Computed values

When bcc Mo symmetric tilt Σ9 (114)/[1-10] GB with S solute (area per solute atom of 0.84 nm²) is calculated with DFT (PBEsol) (remark: the same calculation in r2SCAN missed its lab check), the solute binding energy at the most stable site relative to a substitutional site in bulk Mo, negative if bound is -2.54 eV.